| crystal | system | theory | remark | result |
|---|---|---|---|---|
| otherwise clean Si(001)-2×1 under −3.0% in-plane strain | reaction SiH2Cl* → SiH2* + Cl* (decomposition of an adsorbed fragment; the group's Cl moves to a surface Si atom that is three or more bonds from its site, and its Si atom bonds to a surface Si atom that is two bonds from its site) at the two atoms of one dimer (Si-SiH2Cl and Si-Cl), 2.22 nm² surface cell | transition-state theory on RPBE//r²SCAN+rVV10 | r2SCAN+rVV10 missed its lab check on barriers; a state with two lone dangling bonds may have a lower, spin-polarized form | log10 of k in 1/s for the activated step at a temperature of 400 °C 6.5; log10 of k in 1/s for the activated step at a temperature of 600 °C 7.7; log10 of k in 1/s for the activated step at a temperature of 800 °C 8.4; log10 of k in 1/s for the activated step at a temperature of 1000 °C 8.9 |
| otherwise H-passivated Si(110) surface | reaction CH3* + H* → CH4(g) (recombinative desorption) at two top atoms that surface each other across a trough (Ge-CH3 and Ge-H), 1.25 nm² surface cell | transition-state theory on rev-vdW-DF2//r²SCAN+rVV10 | r2SCAN+rVV10 missed its lab check on barriers; a state with two lone dangling bonds may have a lower, spin-polarized form | log10 of the rate coefficient in s⁻¹ for crossing the barrier from the path's starting point at 400 °C -2.6; log10 of the rate coefficient in s⁻¹ for crossing the barrier from the path's starting point at 600 °C 1.0; log10 of the rate coefficient in s⁻¹ for crossing the barrier from the path's starting point at 800 °C 3.3; log10 of the rate coefficient in s⁻¹ for crossing the barrier from the path's starting point at 1000 °C 4.8 |
| amorphous SiO2 with 4.1 OH per nm² | etch step (*O)3SiF + HF(g) + H2O(g) → (*O)2SiF2 + *OH + H2O(g) (HF breaking the Si-O back bond, with H2O as the proton's relay), at a site where one Si atom starts bonded to F at 1.58, O at 1.60, O at 1.61, O at 1.63 Å, 1.45 nm² cell | transition-state theory on r²SCAN+rVV10 | this method missed its lab check on barriers; one patch of a glass that a learned potential made; one site of one small amorphous model; the reference surface relaxed to a lower form; the surface is metastable, as it has a lower form | log10 of the surface reaction rate constant in s⁻¹ at 25 °C, from the adsorbed state -2.4; log10 of the surface reaction rate constant in s⁻¹ at 250 °C, from the adsorbed state 3.4; log10 of the surface reaction rate constant in s⁻¹ at 600 °C, from the adsorbed state 6.4 |